compound & symmetry & case & method & remark & V/N [Å³/atom] \\
\hline
B$_3$P$_2$Sb & P3m1 & -1.5% isotropic strain within the (0001) plane & r²SCAN & - & 13.4 \\
Na$_2$SnGeI$_6$ & R3 & - & HISS & doubtful: this method may have relaxed the cell to another structure than the given one & 41.2 \\
BaMgGa3 & I-4m2 & - & PBEsol & - & 23.0 \\
Zn2Cd2SeS3 & P1 & - & HSE06 & - & 22.6 \\
Na$_2$BeGeSe$_3$S & P1 & -0.75% isotropic strain within the (001) plane & PET-OMat-S (machine-learned potential) & - & 23.8 \\
BaPtTe & I41md & - & HSE06 & - & 29.0 \\
BaPt$_3$ & R$\bar{3}$m & ε_[11$\bar{2}$0] = -3%, uniaxial & BEEF-vdW & - & 24.9 \\
WTiSi$_2$ & P4mm & - & r²SCAN & - & 14.3 \\